Computed values

The (La_Zr–Ga_Hf) defect complex in ordered Hf0.5Zr0.5O2 in Pc (polar orthorhombic phase, Hf and Zr in alternate (001) planes, charge -1, spin 1/2, about C1 symmetry, nucleus: Zr with 7 O at 2.05 to 2.30 Å, 2.15 Å from the atom with the most spin) was studied in r2SCAN on HSE06 geometries (remark: this charge is never the stable one; the isotropic part is numerically unsure by about 3 MHz; the isotropic part lacks core polarization; in a test radical the isotropic part was over 25% off the all-electron value), where its ⁹¹Zr Fermi contact term A_iso equals 11.9 MHz. Within HSE06 hybrid DFT, the (V_O–Sc_Zr) defect complex in baddeleyite (ZrO2) (charge +2, spin 1/2, on the O site with 3 Zr at a mean 2.09 Å, about C1 symmetry, nucleus: Zr with 7 O at 2.05 to 2.36 Å, 2.36 Å from the atom with the most spin) (remark: the isotropic part is numerically unsure by about 3 MHz; the isotropic part lacks core polarization) is found to have a ⁹¹Zr Fermi contact term A_iso of 8.00 MHz.